Computed values

formula; symmetry; system; functional; remark; energy of substitution [eV]
ScAlGe; No. 129; substitutional Ta impurity at the Sc site, 1 in 8; HSE; -; 1.16
Ta2V3Mo; No. 166; substitutional Zr impurity at the vanadium site, 1 in 12; rMS-RPBEl; doubtful: it includes the strain energy of another functional's geometry; 1.70
Cu3VS3Se; R3m; Br substituting for S, 1 in 12; HSE; doubtful: it includes the strain energy of another functional's geometry; 0.39
Mg2Pd3Sn2; No. 160; substitutional Cd impurity at the Pd site (site 2 of 3), 1 in 12; MACE-MPA-0 (machine-learned potential); -; 1.60
211 MAX phase V2AlC; -; substitutional W impurity at the vanadium site, 1 in 16; OFR2; doubtful: it includes the strain energy of another functional's geometry; 0.89
TiMoMn4; No. 216; substitutional Nb impurity at the Ti site, 1 in 4; GGA-PBEsol; -; 0.35
Hf2PdSi2; No. 12; substitutional Ge impurity at the Si site (next to 5 Hf, 3 Pd and 1 Si), 1 in 12; BEEF-vdW; doubtful: it includes the strain energy of another functional's geometry; 0.62
RhZn7; Fm-3m; Pt substituting for Rh, 1 in 4; HSE; -; -0.05